DFT-LDA gives NiBNP (P-6m2) an atomic volume of 12.6 Å^3/atom. MACE-MPA-0 (machine-learned potential) gives CoMgO2 (R-3m) an atomic volume of 9.9 Å^3/atom.